CCSD(T)//ωB97X-D3(BJ) predicts that the gas-phase electron-impact dissociative ionization e + H$_2$S$_2$ → SH⁺ + SH + 2e (parent molecule: disulfane) (remark: not checked against measurements) has a thermochemical threshold energy at 0 K of 12.96 eV.

ωB97M-V/SMD//B3LYP-D4 with 12 explicit outer waters predicts that [Mo(OH)$_5$(H$_2$O)]⁻ dissolved in water (octahedral, triplet) has a mean total intrinsic atomic orbital charge on the outer waters of -0.33 e.

DFT-PBEsol gives perovskite (SrTiO$_3$)_4 containing 1 Sr-site Na and 1 O-site F (lowest arrangement found, stress-free, space group Cm) (remark: not checked against measurements; its symmetry isn't settled) a lowest zone-center optical phonon (20-atom cell, no LO-TO splitting) of 25 cm-1 and a highest zone-center optical phonon (20-atom cell, no LO-TO splitting) of 833 cm-1.

ωB97M-V//PBE0-D3(BJ) predicts that gaseous CrBr has a ground-state spin multiplicity of 6.

RPBE on rescaled r2SCAN geometries predicts that cleavage on the (100) plane of Mo [Im-3m] (cut between atomic planes 1.58 Å apart) (remark: not checked against measurements; may be of another magnetic state) has a relaxed work of separation (both faces together, in the 1×1 cell) of 6.07 J/m², a rigid work of separation (both faces together, unrelaxed) of 6.63 J/m² and a peak traction (in rigid separation, estimated at r2SCAN's peak opening) of 37.8 GPa.

transition-state theory on optB88-vdW//r2SCAN+rVV10 predicts that the reaction [C2H5O]* + Ru(EtCp)2 → EtCp* + [C2H5O]Ru(EtCp) (Ru(EtCp)2 = bis(ethylcyclopentadienyl)ruthenium) at a full inhibitor layer of ethanol (bound by EtOH + OH* → C2H5O* + H2O; 5.6 per nm²), less one molecule per cell, on Cu2O(100) with 5.6 bridging OH per nm² (a model of copper's native oxide) (1.43 nm² cell, gas at 10 Pa) (remark: not checked against measurements; from a constrained structure, not a true saddle; with estimated vibrations) has a log10 of the rate constant of the reaction from the adsorbed state in s⁻¹ (250 °C) of -31.3.

r2SCAN+rVV10 predicts that Ti_6/ZrN(100) (clean surface) (lowest form found, unreacted with the surface) (remark: this method missed its lab check; its magnetic state differs between methods) has a binding energy per atom against isolated adatoms (positive if bound) of 1.07 eV, an energy to detach one atom as an isolated adatom of 1.63 eV, an energy per atom relative to the bulk metal of 0.65 eV, a binding energy per atom against free atoms (positive if bound) of 4.23 eV, an energy to split into adsorbed clusters of 4 and 2 atoms of 1.49 eV and an energy to split into adsorbed clusters of 3 and 3 atoms of 2.40 eV.

DFT-r2SCAN gives an O atom (bonded to 1 In and 3 Zn; 3.67 Å from the defect) at interstitial H (charge -1; as a hydroxyl; nearest metals Ga at 2.3 Å, Zn at 2.4 Å, Zn at 2.7 Å, Ga at 2.8 Å and In at 2.9 Å) in low-density amorphous InGaZnO$_4$ (5.53 g/cm³) (remark: not checked against measurements; a learned potential made the glass; metals trap two of the electrons, and in HSE06 such forms are almost never as stable as charge +1; without the cell's charged background, about 0.2 eV higher per unit of positive charge; with the core hole its sign may differ) an initial-state O 1s binding-energy shift (relative to its element's mean in the defect-free film) of 0.02 eV and an initial-state O 1s binding-energy shift (relative to the same atom without the defect) of -0.10 eV.

r2SCAN+rVV10 gives an antiparallel bilayer of PtSe2 sliding from AbC AcB to AbC BaC stacking (at -2% biaxial strain, sites lettered from the bottom, anions in capitals) (remark: not checked against measurements) an energy of a shear domain wall (Frenkel-Kontorova model) of 0.829 eV/nm, an energy of a tensile domain wall (Frenkel-Kontorova model) of 1.405 eV/nm and a width of a tensile domain wall (Frenkel-Kontorova model) of 5.55 nm.

DFT-r2SCAN predicts that a Si dangling bond (backed by two N and one O) with added OH near the interface of Si4O5N2 on Si(001) (1.9 Å into the amorphous Si4O5N2 from interface 1) (remark: one site in one model; shallow levels aren't counted; a lower structure may be missing) has a stable charge across the gap of Si of 0.00 e.

rev-vdW-DF2//r2SCAN+rVV10 predicts that the reaction OH* + PhPO3H2 → C6H6O3P* + H2O (PhPO3H2 = phenylphosphonic acid) on amorphous HfO$_2$ with 6.7 OH per 100 Å² of surface (1.19 nm² cell) (remark: not checked against measurements; one patch of a glass that a learned potential made) has a reaction energy (from the separated reactants to the adsorbed products) of -1.90 eV and a reaction energy (from the separated reactants to the separated products, with the surface annealed) of -0.91 eV.

RPBE on r2SCAN geometries predicts that Sn$_{i}$ diffusion in CoSi$_2$ [Fm-3m] (remark: not checked against measurements) has a migration barrier (in all three dimensions) of 2.48 eV and a solution energy at the highest saddle (against bulk Sn) of 5.49 eV.

transition-state theory on optB88-vdW//r2SCAN+rVV10 predicts that the reaction AlMe2(OiPr) → AlMe(OiPr)* + Me* (AlMe2(OiPr) = isopropoxodimethylaluminium) at a full inhibitor layer of acetic acid (bound by AcOH → C2H3O2* + ½ H2; 7.6 per nm²), less one molecule per cell, on Ru(0001) (clean surface) (1.57 nm² cell, gas at 10 Pa) (remark: not checked against measurements; from a constrained structure, not a true saddle; with estimated vibrations) has a log10 of the rate constant of the reaction from the adsorbed state in s⁻¹ (250 °C) of 3.2.

DFT-r2SCAN gives O interstitial near the amorphous SiO$_2$/amorphous InGaZnO$_4$ interface (3.0 Å into the amorphous InGaZnO4 from interface 2, bonded to 1 In + 1 O at charge +1, bonded to 3 In at charge -2, Fermi level at the VBM of amorphous InGaZnO4, against O2 molecules) (remark: one site in one model; not checked against measurements) a formation energy (charge -1) of 2.29 eV.

r2SCAN+rVV10 predicts that one Ag atom adsorbed on 6% biaxially tensile-strained free-standing pristine monolayer 1H-MoS$_2$ (where it lands) has a Bader charge of Ag of 0.56 e, a shortest Ag-S distance of 2.56 Å and a shortest Ag-Mo distance of 3.10 Å.

scalar-relativistic r2SCAN gives a neutral Rh atom interacting with a neutral Tl atom in vacuum (lowest electronic state found, the interaction energy over the bare nuclei's repulsion) (remark: not checked against measurements) a screening function (0.9 Å apart) of 0.00804 and a screening function (1 Å apart) of 0.00566.